Calculated properties

According to HSE06 on r2SCAN+rVV10 geometries, Si-doped rocksalt Zn0.67Mg0.33O with Si on 4.17% of cation sites and charge-compensating cation vacancies on 4.17% (cell and ions relaxed to zero stress, single Zn28Mg16Si2O48 SQS cell) (remark: this method missed its lab check) has a calculated energy band gap (counting any defect levels) of 3.72 eV.

At the HSE06 ΔSCF on r2SCAN geometries level, a substitutional Te impurity at the P site next to a substitutional N impurity at the P site (Te_P–N_P) in cubic gallium phosphide (charge +1, atom: Te with 4 Ga at 2.63 to 2.67 Å, part of the defect) (remark: such values missed their lab check, which had only other elements; one k-point can split like atoms by about 0.3 eV) shows a Te 3d core-level binding energy shift relative to substitutional Te on the P site in charge state +1 of -0.03 eV.

According to RPBE on r2SCAN geometries, Ga impurity in titanium diboride (P6/mmm, #191) (chemical-potential range limited by precipitation of the pure elements or by vacancies forming spontaneously, without other compounds as competing phases) (remark: the same calculation in r2SCAN missed its lab check; may not be converged with the cell's size; this route is in doubt) has an equilibrium activation energy Q for diffusion via Ti vacancies in the Ti-rich limit, measured from its lowest-energy site of 12.36 eV and a Q (V_Ti mechanism, equilibrium, B-rich, from the most stable site) of 6.56 eV.

At the r2SCAN on HSE06 geometries level, a substitutional Mn impurity at the Ti site (Mn_Ti) in anatase titanium dioxide (charge 0, spin 3/2, about D2d symmetry, nucleus: O with 1 Mn at 1.89 Å and 2 Ti at 1.94 to 1.95 Å, 1.89 Å from the atom with the most spin, mean of 2 alike) shows an oxygen-17 quadrupole coupling constant (QCC) of 2.63 MHz and a Voronoi spin population of the atom of 0.019 electrons.

At the HSE06 on r2SCAN geometries level, an In atom (bonded to 5 O; 3.60 Å from the defect) at interstitial H (charge -1; as a hydroxyl; nearest metals In at 2.8 Å, In at 2.8 Å, In at 3.0 Å, In at 3.0 Å and In at 3.2 Å) in amorphous In-Ga oxide (In:Ga = 2:1) (remark: such values missed their lab check, which had only other elements; a learned potential made the glass; metals trap two of the electrons, and in HSE06 such forms are almost never as stable as charge +1; includes a lasting rearrangement of the glass) shows a QCC C_Q for In-115 of 152 MHz.

At the LAK on r2SCAN geometries level, a Ga atom (bonded to 4 O; 3.05 Å from the defect) at an O vacancy (charge +2; the missing O was bonded to 2 Ga and 1 Zn; nearest metals Zn at 2.6 Å, Zn at 3.0 Å, Ga at 3.1 Å, Ga at 3.2 Å and Ga at 3.6 Å) in amorphous GaZnO_x (Ga/Zn = 2/1) (remark: such values missed their lab check; a learned potential made the glass) shows a ⁷¹Ga quadrupolar coupling constant C_Q of 32.9 MHz.

At the level of a mean-field microkinetic model on RPBE//rev-vdW-DF2 (worse than guessing on published processes), thermal ALD of Ni2Al3 on Al-terminated Ni2Al3(10-11) from Ni(dmap)2, then AlH3(N(CH3)3) (doses: 10 Pa for 2 s then 100 Pa for 10 s, with 5 s purges, dmap: 1-dimethylamino-2-propoxide) (remark: this model missed its lab check; growth from the precursor alone may be false; the precursor already loosens a ligand as it lands; the model has no sink for the precursor's carbon, so any that stays limits growth; saturation is unsure, as dense layers rebuild the surface; the cycles deposit an excess of the co-reactant's metal, off the film's composition, with solid AlN favoured; the co-reactant alone keeps depositing its own metal) shows a net areal density of Al atoms added per cycle at 100 °C of 15000 atoms/nm² and a net areal density of Ni atoms added per cycle at 100 °C of 2.4 atoms/nm².

According to PBEsol ΔSCF on r2SCAN+rVV10 geometries, an N atom (in C7H13N2Ti; bonded to 2 C and Ti; accepting an H bond from N) of the adsorbed product of the step N-Ti(C5H5)(NMe2)2* + NH3 → N-Ti(C5H5)(NH2)(NMe2)* + HNMe2 (earlier: TiCp(NMe2)3 binds at N-H and loses NMe2 as HNMe2) on TiN(111), with a full layer of NH in the places of the next N (coverage 1.08 per nm²) (remark: its lab check passed, but had no case like this; an idealized termination; the product may have lower forms; the hole is probably overscreened in this small cell) has a binding energy of the N 1s photoemission line (zero at the Fermi level, calibrated using one measured line) of 398.56 eV and a N 1s chemical shift referenced to the substrate's own N 1s line of 1.12 eV.